Simulation summary

Crystal  Space group  Theory  Result
orthorhombic Mg6IrBi2  Immm  r2SCAN+rVV10  principal EFG component V_zz at the Ir site -22.5 ×10²¹ V/m²; EFG asymmetry (Ir) 0.37; absolute value of the nuclear quadrupole coupling constant of iridium 445 MHz; highest ν_NQR(Ir) 227 MHz
hexagonal LaPt3In3  P63/m  r2SCAN  principal EFG component V_zz at the La site 1.19 ×10²¹ V/m²; absolute value of the nuclear quadrupole coupling constant of lanthanum 5.95 MHz; highest ν_NQR(La) 1.28 MHz; principal EFG component V_zz at the Pt site 32.0 ×10²¹ V/m²; EFG asymmetry (Pt) 0.36